DD-r²SCANH with spin-orbit coupling gives V7YO19 (#186) a theoretical Eg of 6.0 eV.
HSE predicts that SbAs7O20 (#1) has a theoretical Eg of 3.9 eV.
r²SCAN+U gives Al2Mn3Ge3O12 (#230) a theoretical Eg of 3.1 eV.
DD-r²SCANH with spin-orbit coupling predicts that TiTl8O6 (#148) has a theoretical Eg of 1.5 eV.
r²SCAN predicts that TaO(PO4) (Cmcm) has a theoretical Eg of 3.6 eV.
HSE predicts that Ni2CdO4 (#141) has a theoretical Eg of 2.0 eV.
r²SCANh gives ordered K1.5Li0.5Mo3Se4 (#2) a theoretical Eg of 1.5 eV.
HSE predicts that AlAgGeS4 (#1) has a theoretical Eg of 3.0 eV.